Formula	Symmetry	System	Theory	Remark	Result
ZrSiO4	I41/amd	Al on Si's site next to a vacancy of O, charge 0, spin 1/2, about Cs symmetry, nucleus: O with 1 Al at 1.72 Å and 2 Zr at 2.05 to 2.22 Å, 1.72 Å from the atom with the most spin, mean of 2 alike	DD-PBE0 on HSE06 geometries	-	isotropic ¹⁷O hyperfine constant A_iso -13.7 MHz; ¹⁷O dipolar hyperfine coupling T (A∥ = a_iso + 2T) -3.56 MHz; ¹⁷O C_Q 1.54 MHz; ∫(ρ↑ − ρ↓) dV over the atom's Voronoi cell 0.022 electrons
monoclinic ZrO₂	P2₁/c, No. 14	defect pair of niobium replacing zirconium and yttrium replacing zirconium (Nb_Zr–Y_Zr), charge +1, spin 1/2, about C1 symmetry, nucleus: O with 2 Zr at 2.17 to 2.19 Å and 1 Y at 2.36 Å, with the most spin	HSE	-	isotropic ¹⁷O hyperfine constant A_iso -43.1 MHz; ¹⁷O dipolar hyperfine coupling T (A∥ = a_iso + 2T) -122 MHz; ¹⁷O C_Q -14.9 MHz; η_EFG 0.26; ∫(ρ↑ − ρ↓) dV over the atom's Voronoi cell 0.831 electrons; PAW-sphere s spin population of the atom 0.011 electrons
monoclinic HfO₂	-	defect pair of aluminum replacing hafnium and silicon replacing hafnium (Al_Hf–Si_Hf), charge 0, spin 1/2, about C1 symmetry, nucleus: O with 1 O at 2.13 Å and 3 Hf at 2.14 to 2.20 Å, with the most spin	HSE	a lower, rearranged state exists	isotropic ¹⁷O hyperfine constant A_iso -82.1 MHz; ¹⁷O dipolar hyperfine coupling T (A∥ = a_iso + 2T) -93.8 MHz; ¹⁷O C_Q -8.40 MHz; η_EFG 0.12; ∫(ρ↑ − ρ↓) dV over the atom's Voronoi cell 0.579 electrons; PAW-sphere s spin population of the atom 0.014 electrons
ZnO	-	defect pair of copper replacing zinc and tin replacing zinc (Cu_Zn–Sn_Zn), charge +2, spin 1/2, about C1 symmetry, nucleus: O with 4 Zn at 1.96 to 1.98 Å, 4.88 Å from the atom with the most spin	r2SCAN on HSE06 geometries	in a test radical the isotropic part was over 25% off the all-electron value	isotropic ¹⁷O hyperfine constant A_iso -2.43 MHz; ¹⁷O dipolar hyperfine coupling T (A∥ = a_iso + 2T) -1.38 MHz
rutile GeO₂	P4₂/mnm, No. 136	technetium replacing germanium (Tc_Ge), charge +2, spin 1/2, about D2h symmetry, nucleus: O with 1 Tc at 1.88 Å and 2 Ge at 1.96 Å, 1.88 Å from the atom with the most spin, mean of 2 alike	PBEsol on HSE06 geometries	-	isotropic ¹⁷O hyperfine constant A_iso 1.12 MHz; ¹⁷O dipolar hyperfine coupling T (A∥ = a_iso + 2T) 1.32 MHz; ¹⁷O C_Q 3.71 MHz; ∫(ρ↑ − ρ↓) dV over the atom's Voronoi cell -0.007 electrons
ordered Hf₀.₅Zr₀.₅O₂	Pc, No. 7	defect pair of carbon replacing oxygen and titanium replacing hafnium (C_O–Ti_Hf), polar orthorhombic phase, Hf and Zr in alternate (001) planes, charge -1, spin 1/2, on the O site with 2 Hf and 1 Zr at a mean 2.11 Å, about C1 symmetry, nucleus: O with 1 Hf at 2.02 Å, 1 Ti at 2.09 Å and 1 Zr at 2.14 Å, 2.67 Å from the atom with the most spin	DD-PBE0 on HSE06 geometries	this charge is never the stable one	isotropic ¹⁷O hyperfine constant A_iso -10.4 MHz; ¹⁷O dipolar hyperfine coupling T (A∥ = a_iso + 2T) -6.45 MHz; ¹⁷O C_Q 1.70 MHz; ∫(ρ↑ − ρ↓) dV over the atom's Voronoi cell 0.039 electrons
alpha-Al₂O₃	R3̄c, No. 167	defect pair of germanium replacing aluminum and zinc replacing aluminum (Ge_Al–Zn_Al), charge +1, spin 1/2, about C1 symmetry, nucleus: O with 3 Al at 1.85 to 1.95 Å and 1 Zn at 1.93 Å, 2.7 Å from the atom with the most spin	DD-PBE0 on HSE06 geometries	-	isotropic ¹⁷O hyperfine constant A_iso -25.8 MHz; ¹⁷O dipolar hyperfine coupling T (A∥ = a_iso + 2T) -26.9 MHz; ¹⁷O C_Q -4.05 MHz; ∫(ρ↑ − ρ↓) dV over the atom's Voronoi cell 0.155 electrons
HfSiO4	I41/amd	Zn on Hf's site, charge -1, spin 1/2, about Cs symmetry, nucleus: O with 1 Si at 1.62 Å, 1 Hf at 2.16 Å and 1 Zn at 2.16 Å, 2.59 Å from the atom with the most spin	HSE	this charge is never the stable one	isotropic ¹⁷O hyperfine constant A_iso -11.1 MHz; ¹⁷O dipolar hyperfine coupling T (A∥ = a_iso + 2T) -3.69 MHz; ¹⁷O C_Q 3.51 MHz; η_EFG 0.87; ∫(ρ↑ − ρ↓) dV over the atom's Voronoi cell 0.019 electrons; PAW-sphere s spin population of the atom 0.002 electrons